First-principles data

Q: What does r2SCAN meta-GGA give for the gold indium gallium oxide Au2InGaO6 [No. 15] (calculated at 300 K)?
A: The median free path (heat carriers) is 14 nm, the median speed (heat carriers) is 2.6 km/s and the median lifetime (heat carriers) is 5.0 ps.

Task: estimate the r2SCAN meta-GGA result for the nickel platinum silicide NiPt3Si4 [No. 11] (calculated at 600 K).
Answer: median free path (heat carriers) 14 nm, median speed (heat carriers) 2.2 km/s and median lifetime (heat carriers) 5.3 ps

Task: estimate the r²SCAN+rVV10 result for CdGaSbTe [R3m] (at 300 K).
Answer: median free path (heat carriers) 53 nm, median speed (heat carriers) 1.8 km/s and median lifetime (heat carriers) 31 ps

Task: estimate the r2SCAN meta-GGA result for Y4Zr3O12 [P1] (at 300 K).
Answer: median free path (heat carriers) 31 nm, median speed (heat carriers) 3.9 km/s and median lifetime (heat carriers) 6.4 ps

Task: estimate the r²SCAN+U result for MnCrTi(PO4)3 [No. 161] (calculated at 300 K).
Answer: median free path (heat carriers) 34 nm, median speed (heat carriers) 3.8 km/s and median lifetime (heat carriers) 6.8 ps

Task: estimate the r²SCAN+rVV10 result for Cu2CdGeTe2Se2 [No. 5] (calculated at 300 K).
Answer: median free path (heat carriers) 110 nm, median speed (heat carriers) 2.0 km/s and median lifetime (heat carriers) 47 ps

Q: What does r2SCAN meta-GGA give for the strontium hafnium oxide Sr2Hf3O8 [No. 12] (calculated at 300 K)?
A: The median free path (heat carriers) is 73 nm, the median speed (heat carriers) is 2.6 km/s and the median lifetime (heat carriers) is 25 ps.

Q: What does r²SCAN+rVV10 give for GeTeSe [C2/m] (at 600 K)?
A: The median free path (heat carriers) is 4.7 nm, the median speed (heat carriers) is 2.0 km/s and the median lifetime (heat carriers) is 1.7 ps.

Q: What does r²SCAN+rVV10 give for Y2CdS4 thiospinel (calculated at 600 K)?
A: The median free path (heat carriers) is 60 nm, the median speed (heat carriers) is 2.3 km/s and the median lifetime (heat carriers) is 26 ps.

Task: estimate the r2SCAN meta-GGA result for triclinic dimagnesium diborate (calculated at 300 K).
Answer: median free path (heat carriers) 34 nm, median speed (heat carriers) 4.6 km/s and median lifetime (heat carriers) 6.7 ps

Task: estimate the r2SCAN meta-GGA result for Ba2CuTeO6 [No. 139] (calculated at 600 K).
Answer: median free path (heat carriers) 4.1 nm, median speed (heat carriers) 2.8 km/s and median lifetime (heat carriers) 1.8 ps

Q: What does r2SCAN meta-GGA give for MgB2C2 [No. 64] (calculated at 300 K)?
A: The median free path (heat carriers) is 20 nm, the median speed (heat carriers) is 7.4 km/s and the median lifetime (heat carriers) is 3.2 ps.

Q: What does r²SCAN+rVV10 give for the cesium cadmium arsenide CsCd4As3 [No. 123] (calculated at 300 K)?
A: The median free path (heat carriers) is 13 nm, the median speed (heat carriers) is 1.5 km/s and the median lifetime (heat carriers) is 10 ps.

Task: estimate the r²SCAN+rVV10 result for tristrontium diarsenide [No. 62] (calculated at 600 K).
Answer: median free path (heat carriers) 6.3 nm, median speed (heat carriers) 2.1 km/s and median lifetime (heat carriers) 2.9 ps

Q: What does r²SCAN+U give for the manganese zirconium tantalum oxide MnZr2TaO8 [No. 12] (calculated at 300 K)?
A: The median free path (heat carriers) is 16 nm, the median speed (heat carriers) is 3.2 km/s and the median lifetime (heat carriers) is 5.1 ps.

Task: estimate the r²SCAN+U result for the copper nickel gold oxide CuNiAuO4 [No. 74] (calculated at 600 K).
Answer: median free path (heat carriers) 25 nm, median speed (heat carriers) 2.5 km/s and median lifetime (heat carriers) 8.0 ps

Q: What does r²SCAN+U give for the zinc nickel scandium oxide ZnNiScO4 [No. 15] (calculated at 300 K)?
A: The median free path (heat carriers) is 120 nm, the median speed (heat carriers) is 3.6 km/s and the median lifetime (heat carriers) is 30 ps.

Task: estimate the r2SCAN meta-GGA result for the niobium boride Nb5B6 [No. 65] (calculated at 300 K).
Answer: median free path (heat carriers) 220 nm, median speed (heat carriers) 4.0 km/s and median lifetime (heat carriers) 52 ps

Q: What does r²SCAN+rVV10 give for Pt2Te3 [R-3m] (at 300 K)?
A: The median free path (heat carriers) is 47 nm, the median speed (heat carriers) is 1.7 km/s and the median lifetime (heat carriers) is 23 ps.

Task: estimate the r²SCAN+rVV10 result for SrCa3Te4 [Cmmm] (at 600 K).
Answer: median free path (heat carriers) 23 nm, median speed (heat carriers) 2.0 km/s and median lifetime (heat carriers) 10 ps

Task: estimate the r²SCAN+rVV10 result for the gold aluminum telluride AuAlTe [No. 12] (calculated at 600 K).
Answer: median free path (heat carriers) 19 nm, median speed (heat carriers) 1.7 km/s and median lifetime (heat carriers) 10 ps

Q: What does r²SCAN+rVV10 give for Al2SbTe4 [No. 126] (calculated at 300 K)?
A: The median free path (heat carriers) is 59 nm, the median speed (heat carriers) is 1.6 km/s and the median lifetime (heat carriers) is 35 ps.

Q: What does r²SCAN+rVV10 give for Zn4Te3Se [P-43m] (at 600 K)?
A: The median free path (heat carriers) is 95 nm, the median speed (heat carriers) is 2.1 km/s and the median lifetime (heat carriers) is 47 ps.

Task: estimate the r²SCAN+rVV10 result for CdAlAsSe [No. 160] (calculated at 600 K).
Answer: median free path (heat carriers) 21 nm, median speed (heat carriers) 2.3 km/s and median lifetime (heat carriers) 9.8 ps